NbTaZnO6 [P42nm]; PET-OMat-S (machine-learned potential) (remark: without LO-TO splitting); highest-frequency Γ mode without LO–TO splitting: 838 cm-1